Within PET-OMat-S (machine-learned potential), VFeCo6 in P-6m2 is found to have a min. optical phonon freq. at Γ (imag. as negative) of 142.2 cm^-1.

Within MACE-MPA-0 (machine-learned potential), monoclinic TiCrNb2C4 in C2/m is found to have a min. optical phonon freq. at Γ (imag. as negative) of 46.91 cm^-1.